Compound & Space group & System & Theory & Remark & Substitution energy [eV] \\
\hline
c-boron phosphide & - & bismuth-on-phosphorus substitution, 1 in every 27 substituted & DFT-PBEsol & - & 3.97 \\
Be3ZnTe4 & P-43m & As substituting for Te, 1 in 32 & PET-OMAD-S (machine-learned potential) & - & 0.77 \\
hafnium zirconium platinum telluride (HfZr2PtTe8) & No. 156 & antimony-on-tellurium substitution (site 3 of 8), 1 in every 32 substituted & r2SCAN+D3(BJ) & - & 1.42 \\
K2NiF4-type potassium tetrafluorozincate & - & chlorine-on-fluorine substitution (6-fold site), 1 in every 20 substituted & r2SCAN+D3(BJ)-ATM & - & 2.63 \\
In3Ga5Se4S4 & No. 156 & bismuth-on-selenium substitution (site 4 of 4), 1 in every 12 substituted & DFT (LDA) & doubtful: it includes the strain energy of another functional's geometry & 2.20 \\
intermetallic Sc3RhPt3 & No. 148 & iron-on-rhodium substitution (14-fold site), 1 in every 4 substituted & PET-OMat-S (machine-learned potential) & - & 1.19 \\
intermetallic RhCoNiAl3 & No. 99 & platinum-on-rhodium substitution, 1 in every 4 substituted & DFT-r2SCAN & doubtful: it includes the strain energy of another functional's geometry & 0.25 \\
cesium zinc hydride (Cs3ZnH5) & No. 140 & mercury-on-zinc substitution, 1 in every 4 substituted & PET-OMAD-S (machine-learned potential) & - & 0.61 \\